Simulation summary

When a (110) slab of rock-salt AlN (7.2 Å slab) is calculated with GGA-PBEsol, the valence band maximum below the vacuum level is 4.53 eV. In experiments on AlN (P63mc), the ionisation energy is 9.5 eV (air-exposed epitaxial film, unchanged after sputter and anneal, synchrotron ARUPS).